First-principles data

When the reaction GaH(g) + NH2* → NH(GaH2)* (insertion in a surface bond) at a surface Ga atom on H-terminated GaN(0001) apart from the reaction site (H on three top atoms in four, a neighbouring Ga bears H, 1.05 nm² cell) is calculated with RPBE//r2SCAN+rVV10 (remark: not checked against measurements; the surface rearranged as it relaxed), the activation energy from the adsorbed state is 2.58 eV, the apparent activation energy (TS relative to the separated reactants) is 0.41 eV and the reverse barrier height E_b,rev is 1.66 eV.

We ran r2SCAN+rVV10 on the etch step (*Ge)2(*GeCl)GeCl + MeOH(g) → (*Ge)2(*GeCl)Ge(OCH3) + HCl(g) (MeOH replacing Cl) on Ge(100)-(2×1):Cl with one Cl per dimer atom (1.28 nm² cell) and found that its interatomic distance between the newly bonded Ge and O atoms in the product is 1.77 Å.

We ran scalar-relativistic r2SCAN on a free pair of neutral sulfur and indium atoms (lowest electronic state found, spin-unrestricted) (remark: the basis may hold a barely bound electron too tightly) and found that its difference between the numbers of majority- and minority-spin electrons at 0.45 Å is 1.

When the reaction SiH3* → SiH2* + H* (decomposition of an adsorbed fragment; the group's H moves to a surface C atom that is two bonds from its site) at two neighbouring top atoms (C-SiH3 and bare C) on 4H-SiC(000-1) that is otherwise covered with H (0.98 nm² cell) is calculated with transition-state theory on r2SCAN+rVV10 (remark: this method missed its lab check on barriers), the log₁₀ of the first-order rate constant for barrier crossing at 1100 °C, in s⁻¹ is 10.3, the log₁₀ of the first-order rate constant for barrier crossing at 1350 °C, in s⁻¹ is 10.7 and the log₁₀ of the first-order rate constant for barrier crossing at 1600 °C, in s⁻¹ is 11.0.

We ran r2SCAN+rVV10 on rev-vdW-DF2 geometries on an ordered monolayer of the carboxylic acid C19H38O2 (R-COOH → RCOO* + ½ H2, R = octadecyl) on bare Mo(110) (remark: not checked against measurements; a small difference, which magnifies errors; at one density or more, a carboxylate has bent over, and binds through its carbon too) and found that its differential reaction energy per molecule from 3.58 to 4.09 molecules/nm² (negative = favorable) is -3.1 eV and its differential reaction energy per molecule from 4.09 to 4.77 molecules/nm² (negative = favorable) is -3.1 eV.

We ran r²SCAN on an interstitial titanium atom in ZnInGaO4 (zinc indium gallium oxide) in R3m, no. 160 and found that its nearest-neighbour Ti–O distance, charge state +3 is 1.84 Å.

When H loss from InH2(OH)⁺ to give InH(OH)⁺ in the gas phase is calculated with ωB97M-V//ωB97X-D3(BJ) (remark: not checked against measurements), the D(0 K) is 0.29 eV.

We ran scalar-relativistic r2SCAN on a free pair of neutral beryllium and lutetium atoms (lowest electronic state found, head-on collision, by centre-of-mass energy) (remark: not checked against measurements) and found that its minimum internuclear distance at a collision energy of 1 eV is 1.897 Å, its minimum internuclear distance at a collision energy of 3 eV is 1.688 Å, its minimum internuclear distance at a collision energy of 10 eV is 1.332 Å, its minimum internuclear distance at a collision energy of 30 eV is 1.056 Å, its minimum internuclear distance at a collision energy of 100 eV is 0.792 Å and its minimum internuclear distance at a collision energy of 300 eV is 0.572 Å.